Computed values

hydroxylated (-111) face of monoclinic-phase HfO2 with singly coordinated OH at 2.3 nm⁻² and bridging OH at 2.3 nm⁻², band of the bend of OH bonded to two Hf (the lower in wavenumber of 2 such; one mode per cell) at the reacting site before the step O-H* + SiMe3Cl → O-SiMe3* + HCl, cell area 1.3 nm² by DFT (PBEsol) (remark: such values missed their lab check in r2SCAN+rVV10) => vibrational frequency in the harmonic approximation 1022 cm-1
amorphous indium gallium zinc oxide with an atomic ratio of In:Ga:Zn = 3:1:1, Ga atom (with a share of the trapped electrons; neighbours O at 1.85, 1.86 and 1.90 Å; nearest metal Ga at 2.34 Å; 5.69 Å from the defect) at interstitial H (charge -1; as a hydroxyl; nearest metals Ga at 2.5 Å, In at 2.7 Å, In at 3.0 Å, In at 3.0 Å and In at 3.3 Å) by r2SCAN meta-GGA (remark: such values missed their lab check; a learned potential made the glass; it may ionize in a larger cell; metals trap two of the electrons, and in HSE06 such forms are almost never as stable as charge +1; includes a lasting rearrangement of the glass; the sign means little, as η is near 1) => ⁷¹Ga quadrupole coupling constant (C_Q) -11.9 MHz, electric field gradient asymmetry parameter 0.93
amorphous HfO2 between TiN(001) electrodes, added Al atom (bonded to 5 O at 1.84 to 1.92 Å; 2.6 Å into the amorphous HfO2 from the electrode's outer plane) at Al on N's site (2.6 Å into the amorphous HfO2 from the electrode's outer plane) in a stack by LAK ΔSCF on r²SCAN geometries (remark: atoms' shifts narrowly missed their lab check; one small model of the interface; the stack has a lower, rebuilt form; includes a wider rearrangement of the stack; atoms move off their sites; the oxide's binding energies are probably too high) => binding energy of the aluminum 2p core level from the Fermi energy, calibrated using one experimental line 75.57 eV
bixbyite In2O3 (space group Ia-3), Cu on In's site, charge 0, spin 1, on the In site with 6 O at a mean 2.18 Å, about S6 symmetry, nucleus: In with 6 O at 2.13 to 2.24 Å, 3.81 Å from the atom with the most spin, mean of 6 alike by HSE06 hybrid DFT (remark: the sign means little, as η is near 1) => indium-115 quadrupole coupling constant eQV_zz/h 115 MHz, asymmetry parameter η 0.98
CH2F2 on Ru(0001)-(1×1)-H with H in fcc hollow sites, adsorbed as the whole molecule, 0.99 per square nanometre by r²SCAN+rVV10 => surface deformation energy 0.00 eV, deformation energy of the adsorbate 0.00 eV, interaction energy of the strained adsorbate and surface in the distortion/interaction analysis -0.24 eV, non-local van der Waals contribution to the adsorption energy -0.17 eV, ΔZPE_ads 0.01 eV, largest harmonic wavenumber of the adsorbed species 3097 cm-1
cyclo[CCCHCHCH](ads) → CHCHCHCC(ads) on the Si-terminated (10-12) surface of NbSi2 by RPBE//rev-vdW-DF2 (remark: not checked against measurements; the surface itself rearranges) => ΔE_rxn (species adsorbed separately) 0.18 eV
diplatinum silicide (Pt2Si) (space group #139), at stoichiometry by PBEsol + transition-state theory with r²SCAN vibrations (remark: the same calculation in r2SCAN missed its lab check on diffusion in compounds; a lower path may exist) => E_a of the formula-unit net-transport diffusivity (not tracer) at 300 °C, ∥ c 3.85 eV, common logarithm of the c-axis net-transport diffusivity (not the tracer value) of whole formula units in cm²/s at 100 °C -52.1, common logarithm of the c-axis net-transport diffusivity (not the tracer value) of whole formula units in cm²/s at 300 °C -34.0, common logarithm of the c-axis net-transport diffusivity (not the tracer value) of whole formula units in cm²/s at 400 °C -28.9
the reaction MeCpH* → (MeCp)* + H* on Pt(111), MeCpH: 1-methylcyclopentadiene by r²SCAN+rVV10//rev-vdW-DF2 (remark: not checked against measurements) => ΔE_rxn (species adsorbed separately) -0.29 eV
elementary step Mo(CH2CHCHCH2)(CH2CHCCH2)* + * → Mo(CH2CHCHCH2)* + CH2CHCCH2* on Mo(110) by rev-vdW-DF2 (remark: this method puts whole depositions too far uphill) => ΔE_rxn (species adsorbed separately) -0.36 eV
Si0.5Ge0.5(100)-(2×1):H (one H bonded to each dimer atom), loss peak (mostly the Si-H stretch of SiH bonded to three Ge) in the infrared difference spectrum (after less before, reacting groups only, field normal to the surface, 20 cm-1 line width) of the step Si-H* + HfCl4 → Si-HfCl3* + HCl, cell area 1.2 nm² by r²SCAN+rVV10 (remark: not checked against measurements; this method's intensities are noisy on Si and Ge, and weak ones by twofold or more; one random arrangement of the alloy; the product may have lower forms) => infrared (IR) absorption intensity lost per simulation cell, as for one line of the same height 18 km/mol
low-density non-crystalline InGaZnO4 (mass density 5.53 g/cm³), O atom (bonded to 3 In and 1 Ga; 2.92 Å from the defect) at an O vacancy (charge 0; the missing O was bonded to 2 In and 1 Ga; nearest metals In at 1.5 Å, Ga at 1.7 Å, In at 2.5 Å, Zn at 3.2 Å and In at 3.5 Å) by r2SCAN meta-GGA (remark: not checked against measurements; a learned potential made the glass; with the core hole its sign may differ) => O 1s binding energy shift in the initial-state approximation, relative to the O mean in the pristine film -0.02 eV, initial-state contribution to the O 1s binding energy shift, referenced to the same atom with no defect present -0.11 eV
hydroxylated α-cristobalite SiO2(101) (single silanols, 4.9 OH/nm²), N atom (in a molecule with no bond to the surface; bonded to 3 C; accepting an H bond from O) of intact adsorbed NEt3, surface coverage 0.61 nm⁻² by PBEsol ΔSCF on r²SCAN+rVV10 geometries (remark: not checked against measurements) => core-level N 1s binding-energy shift (relative to N bonded to 3 C in gaseous NEt3) 0.97 eV
Σ3 asymmetric tilt grain boundary with (441) and (225) boundary planes about the [1-10] axis in CsCl-type NiAl by r2SCAN meta-GGA (remark: not checked against measurements; a lower structure may exist) => grain boundary formation energy 0.837 J/m^2, excess volume per area, ΔV/A 0.33 angstrom
(Y, Nb) co-doped SrTiO3 perovskite (1 Y and 1 Nb on Ti sites per 4 f.u.), lowest-energy configuration found, zero stress, space group P1, pseudocubic axes with a ≤ b ≤ c by r²SCAN+rVV10 (remark: not checked against measurements; omits the quantum motion that keeps real SrTiO3 non-polar; includes local shifts around the defects) => mean Ti polar displacement along the a axis 0.120 angstrom, average b-axis polar displacement of titanium atoms 0.129 angstrom, c component of the average Ti polar displacement 0.074 angstrom
gas-phase ion-pair formation e⁻ + InEtCl → InEt⁺ + Cl⁻ + e⁻ by ωB97M-V//ωB97X-D3(BJ) (remark: not checked against measurements) => reaction threshold energy from thermochemistry at 0 K 6.27 eV
H-terminated Si(100)-(2×1), one H per surface dimer atom, reaction GeCl4 → GeCl3* + Cl*, 1.18 nm² supercell by optB88-vdW//r²SCAN+rVV10 (remark: not checked against measurements) => ΔE, separated reactants → adsorbed products -1.10 eV